Computed values

With LAK on r2SCAN geometries, we obtain for a Ga atom (neighbours O at 1.85, 1.87, 1.93 and 1.96 Å; nearest metal Ga at 2.85 Å; 2.28 Å from the defect) at an O vacancy holding one H (charge 0; as H on metal; the missing O was bonded to 3 Ga; nearest metals Ga at 1.7 Å, Ga at 2.2 Å, Ga at 2.3 Å, Zn at 3.2 Å and Ga at 3.5 Å) in amorphous oxide of Ga and Zn in the atomic ratio 5:1 (remark: not checked against measurements; a learned potential made the glass; the isotropic part lacks core polarization; this form is never the stable one in HSE06) a Fermi contact term of the ⁶⁹Ga nucleus of 274 MHz, a ⁶⁹Ga principal HFCC (smallest in magnitude) of 250 MHz, a principal value of A(⁶⁹Ga) with the second-largest magnitude of 252 MHz and a ⁶⁹Ga hyperfine tensor eigenvalue of greatest magnitude of 321 MHz.
Calculations on a Ga atom (neighbours O at 1.81, 1.85, 1.87 and 1.96 Å; nearest metal Ga at 2.80 Å; 4.53 Å from the defect) at an O vacancy (charge +1; the missing O was bonded to 3 Ga; nearest metals Ga at 1.7 Å, Ga at 2.3 Å, Ga at 3.1 Å, Ga at 3.3 Å and Ga at 3.6 Å) in amorphous form of Ga2O3 with DFT (r2SCAN) (remark: not checked against measurements; a learned potential made the glass; this method's Ga and In couplings were 30 to 70% too small in two measured radicals; the isotropic part lacks core polarization; this form is never the stable one in HSE06) yield a Fermi contact term of the ⁶⁹Ga nucleus of 37.4 MHz, a ⁶⁹Ga principal HFCC (smallest in magnitude) of 33.9 MHz, a principal value of A(⁶⁹Ga) with the second-largest magnitude of 34.2 MHz and a ⁶⁹Ga hyperfine tensor eigenvalue of greatest magnitude of 44.2 MHz.